Computed values

At the r2SCAN+rVV10 level, Ca2Zn3Ga5 (P-4m2) shows a mean surface energy of the equilibrium shape of 1.156 J/m², a share of the equilibrium shape on its main form of face of 37 %, a flatness of the equilibrium shape of 1, an elongation of the equilibrium shape of 1.05, a sphericity of the equilibrium shape of 0.95 and a formation energy of a 5 nm particle of -0.260 eV per atom.